O vacancy with added 2 H near the interface of nitrided SiO2 on the polar faces of 4H-SiC, 0.9 Å into the amorphous SiO2 from interface 1, the Si face, (0001), of 4H-SiC against nitrided SiO2
functional: HISS
remark: one site in one model; a metastable level in HSE06; the same calculation in HSE06 missed its lab check
transition level above valence band of 4H-SiC (+2/+1): 1.84 eV
transition level above valence band of 4H-SiC (+1/0): 0.07 eV